{"formula": "a Si dangling bond (backed by three O) near the interface of SiO2 on Si0.75Ge0.25(001) strained to Si", "case": "3.6 Å into the amorphous SiO2 from interface 2", "xc": "TASK", "remark": "one site in one model; shallow levels aren't counted", "thermodynamically stable charge state for all Fermi levels in the Si0.75Ge0.25 gap [e]": 0.00}
{"formula": "a Si dangling bond (backed by two Ge and one O) with added O near the interface of HfO2/SiO2 on Si0.75Ge0.25(001) strained to Si", "case": "0.4 Å into the Si0.75Ge0.25 from interface 4, the lower (001) face of Si0.75Ge0.25 against SiO2", "xc": "HSE", "remark": "one site in one model; shallow levels aren't counted; a lower structure may be missing; the passivant also bonds to other atoms; includes a wider rearrangement of the stack", "thermodynamically stable charge state for all Fermi levels in the Si0.75Ge0.25 gap [e]": -1}